Crystal  Case  Theory  Remark  Result
amorphous InGaZnO4 (cooled at 3 K/ps)  Ga atom (bonded to 4 O at 1.81 to 1.97 Å) (the higher in coupling of 2 such), defect-free, quenched sample 2  LAK on r2SCAN geometries  such values missed their lab check; a learned potential made the glass  ⁷¹Ga QCC (C_Q) 26.2 MHz
baddeleyite-type HfO<sub>2</sub>  Au substitutional on Hf (Au<sub>Hf</sub>), charge -2, spin 1/2, about C1 symmetry, nucleus: Hf with 7 O at 1.99 to 2.27 Å, 3.66 Å from the atom with the most spin  PBEsol on HSE06 geometries  hardly checked against measurements for such a metal; the isotropic part lacks core polarization  ¹⁷⁷Hf isotropic hyperfine parameter a<sub>iso</sub> 10.9 MHz; ¹⁷⁷Hf dipolar HFC A<sub>dip</sub> (A∥ = A<sub>iso</sub> + 2A_dip) 0.85 MHz